We ran r²SCAN+U with the gap of HSE06, with independent particles on Sr12Co10O27 [P1] and found that its k$_{film}$(365 nm) is 0.21 and its film n at 365 nm is 2.36.
When 4H-niobium diselenide is calculated with r²SCAN+rVV10, with independent particles, the k$_{film}$(365 nm) is 1.08 and the film n at 365 nm is 3.29.
When the La-Zr-Ir compound LaZrIr [P4/nmm] is calculated with r²SCAN, with independent particles, the k$_{film}$(365 nm) is 2.43 and the film n at 365 nm is 2.72.
We ran r²SCAN, with independent particles on Hf$_{7}$N$_{8}$ (hafnium nitride) [P$\bar{1}$] and found that its k$_{film}$(365 nm) is 0.63 and its film n at 365 nm is 2.04.
When Nb$_{5}$Te$_{4}$ (niobium telluride) [I4/m] is calculated with r²SCAN, with independent particles, the k$_{film}$(365 nm) is 2.21 and the film n at 365 nm is 2.67.
When titanium disulfide [P$\bar{3}$m1] is calculated with r²SCAN with the gap of HSE06, with independent particles, the k$_{film}$(365 nm) is 0.96 and the film n at 365 nm is 2.13.
When the Mg-Zr-Al compound MgZrAl$_{2}$ [P4/mmm] is calculated with r²SCAN, with independent particles, the k$_{film}$(365 nm) is 2.71 and the film n at 365 nm is 2.66.
When ZrAl$_{4}$C$_{4}$ (zirconium aluminum carbide) [P$\bar{3}$m1] is calculated with r²SCAN, with independent particles, the k$_{film}$(365 nm) is 0.51 and the film n at 365 nm is 2.89.
We ran r²SCAN, with independent particles on Fe$_{2}$Rh$_{5}$Ge (iron rhodium germanide) [Pbam] and found that its k$_{film}$(365 nm) is 3.42 and its film n at 365 nm is 2.32.
We ran r²SCAN, with independent particles on Y$_{9}$In$_{3}$O$_{2}$ (yttrium indium oxide) [P$\bar{3}$m1] and found that its k$_{film}$(365 nm) is 1.89 and its film n at 365 nm is 1.87.
We ran r²SCAN, with independent particles on the Sc-Ir-Ga compound Sc$_{5}$Ir$_{2}$Ga$_{5}$ [Immm] and found that its k$_{film}$(365 nm) is 2.54 and its film n at 365 nm is 2.70.
When the Li-Mg-Zn compound Li$_{3}$Mg$_{4}$Zn$_{2}$ [P$\bar{3}$m1] is calculated with r²SCAN, with independent particles, the k$_{film}$(365 nm) is 3.47 and the film n at 365 nm is 0.84.
We ran r²SCAN, with independent particles on the Sc-Ni-Tl compound Sc$_{2}$Ni$_{2}$Tl [P4/mbm] and found that its k$_{film}$(365 nm) is 2.71 and its film n at 365 nm is 2.29.
We ran r²SCAN, with independent particles on the Zr-Tc-Ga compound Zr$_{3}$Tc$_{2}$Ga [P$\bar{3}$m1] and found that its k$_{film}$(365 nm) is 3.65 and its film n at 365 nm is 3.38.
We ran r²SCAN, with independent particles on the Ca-In compound Ca$_{3}$In [P6$_{3}$/m] and found that its k$_{film}$(365 nm) is 1.86 and its film n at 365 nm is 1.19.
We ran r²SCAN, with independent particles on Sc$_{2}$Fe$_{3}$Si (scandium iron silicide) [P6$_{3}$/mmc] and found that its k$_{film}$(365 nm) is 2.78 and its film n at 365 nm is 2.24.